First-principles data

| Formula | Case | Theory | Remark | Stable charge state at the VBM of amorphous La₂O₃ [e] | Equilibrium charge state at EF = EC in a-La₂O₃ [e] |
|---|---|---|---|---|---|
| extra O atom at an interstitial site near the amorphous La₂O₃/amorphous SiO₂ interface | 1.8 Å into the amorphous La2O3 from interface 1, bonded to 4 La at charge +2, bonded to 4 La at charge -2 | DFT-HSE06 | one site in one model; shallow levels aren't counted; includes a wider rearrangement of the stack; the defect moves or rebonds away from this site; its depth differs with its charge | 2 | -2 |